DFT results

r²SCAN predicts that Mg2NiO3 in Immm has a calculated band-gap energy of 3.0 eV.

HSE gives orthorhombic PbZnS<sub>2</sub> in Pmn2<sub>1</sub> a calculated lowest direct bandgap of 2.813 eV.

r²SCAN gives trigonal Th<sub>2</sub>NAsO in P3m1 (remark: without LO-TO splitting) a maximum zone-center phonon frequency (no LO-TO splitting) of 490 cm⁻¹.

r²SCAN predicts that tetragonal MgZn<sub>2</sub>O<sub>3</sub> in I4/mmm (+2.25% biaxial strain in (001), no Poisson relaxation) has an energy relative to the unstrained structure of 11.19 meV/atom and an average in-plane stress (tensile positive) of 7.834 GPa.

PET-MAD-S 1.6+D3(BJ) (machine-learned potential) gives rhombohedral LaH<sub>2</sub>Br in R-3m (remark: without LO-TO splitting) a maximum zone-center phonon frequency (no LO-TO splitting) of 1088 cm⁻¹.

r²SCAN predicts that Ga2Al3P3As2 in R3m (+1% biaxial strain in the (0001) plane) has an a-axis length of 3.964 Å, a unit-cell edge length c of 47.84 Å, a volumetric mass density of 3.543 g/cc, a mean nearest-neighbor separation of 2.395 Å, a distance from phosphorus to the closest atom in its first coordination shell of 2.368 Å and a maximum first-shell bond length around phosphorus of 2.409 Å.

MS1 gives TiMoSi4C6 in Pmm2 an average volume per atom of 11 A^3/atom.

r²SCAN gives tetragonal MgPb<sub>2</sub>ZnSe<sub>4</sub> in P-42m (fixed MgCd<sub>2</sub>ZnSe<sub>4</sub> cell) a mean nearest-neighbor separation of 2.479 Å and a Pb-site bond length averaged over the 4 nearest neighbours of 2.795 Å.

PBEsol+SOC predicts that tetragonal Fe<sub>2</sub>Co<sub>4</sub>AlGaC<sub>2</sub> in I4/mmm has an average DOS within approximately ±0.4 eV of the Fermi level of 0.940 states/eV per atom, a largest local magnetic moment (spin contribution) of 0.484 μ_B and a maximum absolute m<sub>orb</sub> over all atomic sites of 0.035 μ_B.

LDA predicts that Be2ZnHgS4 in P-42m has an average volume per atom of 17 A^3/atom.

GGA-PBEsol predicts that rhombohedral Hg<sub>4</sub>Zn<sub>3</sub>Se<sub>2</sub>Te<sub>5</sub> in R3m (+2.4% isotropic strain within the (11-20) plane) has an energy relative to the unstrained structure of 8.102 meV/atom and an average in-plane stress (tensile positive) of 1.823 GPa.

r²SCAN gives delafossite AgInO2 in R-3m (-2.4% uniaxial strain along [1-100]) a lowest zone-centre optic mode frequency (negative when imaginary) of 79.47 cm⁻¹.

GGA-PBEsol predicts that tetragonal Hf<sub>3</sub>Ru<sub>2</sub>Ni in P4/mmm (remark: without LO-TO splitting) has a maximum zone-center phonon frequency (no LO-TO splitting) of 200 cm⁻¹.

As measured, MoC (phase not stated) has a band gap of 0 eV (a metal, no gap). HSE gives monoclinic MoC in P2<sub>1</sub>/m a calculated band-gap energy of 0.0 eV.

vdW-DF-C09 predicts that cubic TiOsAl<sub>2</sub> in F-43m has a calculated lowest direct bandgap of 0.350 eV.

OFR2 predicts that Cu2InSb2 in P-3m1 (on the lattice of Zn2InSb2) has an average DOS within approximately ±0.2 eV of the Fermi level of 0.471 states/eV per atom.

HSE predicts that orthorhombic CsRb<sub>2</sub>KH<sub>4</sub> in Cmmm has a K<sub>0</sub> of 12 GPa.

HSE predicts that tetragonal Li<sub>2</sub>MgPbSe<sub>4</sub> in I-4 (remark: without LO-TO splitting) has a maximum zone-center phonon frequency (no LO-TO splitting) of 337 cm⁻¹.

r²SCAN+rVV10 predicts that monoclinic Sn<sub>4</sub>GeSi<sub>3</sub> in Cm has a calculated band-gap energy of 0.5 eV.

GGA-PBEsol gives orthorhombic SrAl<sub>2</sub>Te<sub>4</sub> in Cccm an average volume per atom of 32 A^3/atom.

GGA-PBEsol gives monoclinic CsRb<sub>3</sub>Br<sub>8</sub> in Cm a ΔE<sub>f</sub> of -1.4 eV/atom.

MVS gives orthorhombic Al<sub>3</sub>PAs<sub>2</sub> in Imm2 (remark: doubtful) an electron band mass of 0.32 mₑ.

r²SCAN predicts that monoclinic HgSnZn<sub>2</sub>Te<sub>4</sub> in C2/m has a Hg-site bond length averaged over the 6 nearest neighbours of 3.091 Å.

GGA-PBEsol gives Cu2CdGeS2Se2 in Fmm2 (-3.6% biaxial strain in the (001) plane, other dimensions held) an average in-plane stress (tensile positive) of -6.915 GPa.